{"formula": "hexagonal ScZrSnN", "sg": "#186", "case": "constrained to the ScTiSnN lattice", "xc": "mBEEF", "N(E) within ~0.2 eV of EF [states/eV per atom]": 0.346}
{"formula": "tetragonal Ti2ZrRh", "sg": "#123", "xc": "DFT-r2SCAN", "N(E) within ~0.2 eV of EF [states/eV per atom]": 1.027, "average Fermi velocity [10⁵ m/s]": 2.789}
{"formula": "monoclinic GeSn4C", "sg": "#8", "case": "1.5 GPa", "xc": "DFT-HSE06", "N(E) within ~0.2 eV of EF [states/eV per atom]": 0.097}
{"formula": "trigonal TiPtS2Se2", "sg": "#156", "case": "uniaxial [1-100] strain of -3%", "xc": "DFT (LDA)", "N(E) within ~0.2 eV of EF [states/eV per atom]": 0.203}
{"formula": "Hf3Al2B4", "sg": "R32", "case": "+1.6% uniaxial strain along [1-100], other dimensions held", "xc": "BEEF-vdW", "N(E) within ~0.2 eV of EF [states/eV per atom]": 0.138, "elastic strain energy [meV per atom]": 3.336, "σ_uniaxial (tensile > 0) [GPa]": 5.291}
{"formula": "tetragonal Ta2AuMg", "sg": "#123", "xc": "rSCAN", "N(E) within ~0.2 eV of EF [states/eV per atom]": 0.669, "average Fermi velocity [10⁵ m/s]": 4.947}
{"formula": "tetragonal Ba2CuO4", "sg": "#139", "case": "constrained to the Ba2AgO4 lattice", "xc": "DFT-HSE06", "N(E) within ~0.2 eV of EF [states/eV per atom]": 0.154}
{"formula": "ThCr2Si2-type SrCo2Si2", "sg": "#139", "xc": "HLE17", "N(E) within ~0.2 eV of EF [states/eV per atom]": 0.499}
{"formula": "tetragonal Mg2ScGe", "sg": "#123", "xc": "DFT-r2SCAN", "N(E) within ~0.2 eV of EF [states/eV per atom]": 0.343, "average Fermi velocity [10⁵ m/s]": 6.716, "direction-averaged Drude plasma frequency [eV]": 4.832, "intraband plasma frequency ωp (E ∥ ab) [eV]": 5.064, "Drude ħω_p (c-axis component) [eV]": 4.331, "⟨ρλ⟩ (orientational average) [10⁻¹⁶ Ω m²]": 15.41}
{"formula": "HfSnS2Te2", "sg": "P3m1", "xc": "rVV10", "N(E) within ~0.2 eV of EF [states/eV per atom]": 0.300}
{"formula": "Nb4V2Mo3", "sg": "P-3m1", "xc": "DFT-PBEsol", "N(E) within ~0.2 eV of EF [states/eV per atom]": 0.960, "VRH shear modulus G [GPa]": 51.98, "VRH-averaged elastic modulus E [GPa]": 144.4, "second-order elastic constant C11 [GPa]": 275.7, "second-order elastic constant C12 [GPa]": 180.1, "second-order elastic constant C13 [GPa]": 184.0}
{"formula": "NiAuSn2", "sg": "P-3m1", "xc": "DFT-PBEsol", "N(E) within ~0.2 eV of EF [states/eV per atom]": 0.441, "average Fermi velocity [10⁵ m/s]": 7.489, "direction-averaged Drude plasma frequency [eV]": 6.374, "intraband plasma frequency ωp (E ∥ ab) [eV]": 6.974, "Drude ħω_p (c-axis component) [eV]": 4.960, "⟨ρλ⟩ (orientational average) [10⁻¹⁶ Ω m²]": 10.29}
{"formula": "cubic TiRhCoZn", "sg": "#216", "case": "20 GPa", "xc": "DFT-r2SCAN", "N(E) within ~0.2 eV of EF [states/eV per atom]": 0.139}
{"formula": "Pt3Rh", "sg": "Pm-3m", "case": "on the lattice of Mn3Rh", "xc": "DFT-r2SCAN", "N(E) within ~0.2 eV of EF [states/eV per atom]": 1.120, "average Fermi velocity [10⁵ m/s]": 5.412}
{"formula": "orthorhombic Ti2CSi", "sg": "#26", "xc": "DFT (LDA)", "N(E) within ~0.2 eV of EF [states/eV per atom]": 0.260}
{"formula": "rhombohedral PtAu", "sg": "#166", "xc": "DFT-HSE06", "N(E) within ~0.2 eV of EF [states/eV per atom]": 0.381, "average Fermi velocity [10⁵ m/s]": 9.237}
{"formula": "monoclinic HfTiS2Se2", "sg": "#12", "xc": "vdW-DF-cx", "N(E) within ~0.2 eV of EF [states/eV per atom]": 0.118}
{"formula": "GaB4N4Sb", "sg": "Imm2", "xc": "DFT (LDA)", "N(E) within ~0.2 eV of EF [states/eV per atom]": 0.124}
{"formula": "tetragonal Nb5Mo3", "sg": "#123", "case": "+2% equibiaxial strain in (100), other strain components zero", "xc": "DFT-r2SCAN", "N(E) within ~0.2 eV of EF [states/eV per atom]": 0.850, "elastic strain energy [meV per atom]": 20.30, "average in-plane stress (tensile positive) [GPa]": 8.889}
{"formula": "tetragonal LuSbS", "sg": "#139", "case": "constrained to the LuSbSe lattice", "xc": "DFT-r2SCAN", "N(E) within ~0.2 eV of EF [states/eV per atom]": 0.054}
{"formula": "tetragonal Ag2CuAsTe4", "sg": "#82", "case": "under biaxial strain of -1% in the (110) plane", "xc": "r2SCAN+D3(BJ)-ATM+SOC", "N(E) within ~0.2 eV of EF [states/eV per atom]": 0.198}
{"formula": "trigonal Pt3Au2", "sg": "#164", "case": "under biaxial strain of +1% in the (11-20) plane", "xc": "DFT (LDA)", "N(E) within ~0.2 eV of EF [states/eV per atom]": 0.982}
{"formula": "tetragonal WCoCuAl", "sg": "#99", "xc": "HSE12", "N(E) within ~0.2 eV of EF [states/eV per atom]": 0.282, "average Fermi velocity [10⁵ m/s]": 6.657}
{"formula": "orthorhombic ZrPd3Au2", "sg": "#65", "case": "under biaxial strain of -2% in the (001) plane", "xc": "DFT (LDA)", "N(E) within ~0.2 eV of EF [states/eV per atom]": 0.372}
{"formula": "orthorhombic Pd5Hf", "sg": "#65", "case": "constrained to the Pd5Zn lattice", "xc": "DFT-PBEsol", "N(E) within ~0.2 eV of EF [states/eV per atom]": 0.457}
{"formula": "CuIr3", "sg": "Cmmm", "case": "+2.4% uniaxial strain along [100]", "xc": "WC", "N(E) within ~0.2 eV of EF [states/eV per atom]": 1.563, "average Fermi velocity [10⁵ m/s]": 3.032}
{"formula": "rhombohedral In2Al2PSb3", "sg": "#160", "case": "-3% equibiaxial strain in (0001), other strain components zero", "xc": "DFT-PBEsol", "N(E) within ~0.2 eV of EF [states/eV per atom]": 0.090, "elastic strain energy [meV per atom]": 21.36, "average in-plane stress (tensile positive) [GPa]": -4.095}
{"formula": "tetragonal MgZrNi2", "sg": "#123", "xc": "WC", "N(E) within ~0.2 eV of EF [states/eV per atom]": 0.666, "average Fermi velocity [10⁵ m/s]": 4.635}
{"formula": "hexagonal Nd2AuZnSi2", "sg": "#187", "case": "2 GPa", "xc": "DFT-PBEsol", "remark": "doubtful: the average over energy may be far from the value at the Fermi level itself, and can even change the other way", "N(E) within ~0.2 eV of EF [states/eV per atom]": 2.790}
{"formula": "tetragonal PtCuAgZn", "sg": "#99", "xc": "HSE03+SOC", "N(E) within ~0.2 eV of EF [states/eV per atom]": 0.237, "average Fermi velocity [10⁵ m/s]": 10.78}
{"formula": "cubic Sn3InN", "sg": "#221", "xc": "HISS", "N(E) within ~0.2 eV of EF [states/eV per atom]": 0.390}
{"formula": "V2Pd", "sg": "P4/nmm", "xc": "r2SCAN+D3(BJ)-ATM+SOC", "N(E) within ~0.2 eV of EF [states/eV per atom]": 0.854}